Computed values

crystal & symmetry & case & functional & remark & result & experimental value \\
\hline
ZnAg3 & Pm-3m & (111) surface plane, 6.9 Å thick & DFT-PBE & - & WF 4.2 eV & - \\
GeSiC & C2/m & (010) surface plane, 5.1 Å thick & DFT-PBE & - & density of states N(E) averaged over approximately EF ± 0.2 eV 0.424 states/eV per atom & - \\
α-cristobalite silicon dioxide & P41212 & (001) surface plane, 8.8 Å thick & DFT (LDA) & - & ionization energy 8.3 eV & SiO2 (amorphous): ionisation energy = 9.4 eV \\
ordered Sc0.5Al0.5N & P3m1 & - & DFT-PBE & - & cell length a 3.340 Å; length of lattice vector c 5.210 Å & - \\
brucite MgH2O2 & - & - & rev-vdW-DF2 & doubtful & harmonic mean of the directional hole effective masses 1.292 mₑ & - \\
BaPbTi2O6 & I4mm & - & DFT-PBEsol & - & max. Γ phonon freq. (computed cell) 783.6 cm^-1 & - \\
MoGeSi & I4mm & (110) surface, 7.0 Å film & PBEsol+SOC & - & WF 4.3 eV & - \\
diamond cubic elemental silicon & - & (110) surface plane, 11.5 Å slab, dangling bonds saturated with H & DFT-PBEsol & - & film thickness t between the outermost non-hydrogen atom centers 9.579 Å; smallest separation between two non-hydrogen atoms 2.345 Å & - \\
Sr2Na2CS & P-6 & Cl-for-S substitution (site 2 of 3), 1 out of 6 & RPBE+D3 & doubtful: the moment doesn't fit the electron count, so bands are partly filled on this k-mesh & total magnetic moment per cell 0.555 μ_B; maximum local spin moment 0.012 μ_B & - \\
α-wolfram & - & - & DFT-PBE & - & density of states N(E) averaged over approximately EF ± 0.4 eV 0.471 states/eV per atom & - \\
Fe4Co & C2/c & - & DFT-PBEsol & - & cell volume per atom 10 Å^3/atom & - \\
orthorhombic nickel monogermanide & - & (100) surface plane, 10.7 Å thick & PET-OMat-S (machine-learned potential) & - & specific surface energy 1.6 J/m^2 & - \\
ZrHf2S6 & C2/m & - & DFT-PBE & doubtful: it includes the strain energy of another functional's geometry & formation energy from the elements -1.6 eV atom⁻¹ & - \\
BaSr5GaBiO2 & P4/mmm & - & r²SCAN+rVV10 & - & cell volume per atom 27 Å^3/atom & - \\
BN & F-43m & (110) surface, 5.1 Å film & DFT-PBE & - & specific surface energy 2.7 J/m^2 & - \\
GaAuTe2 & P3m1 & - & DFT (LDA) & - & density of states N(E) averaged over approximately EF ± 0.4 eV 0.327 states/eV per atom & - \\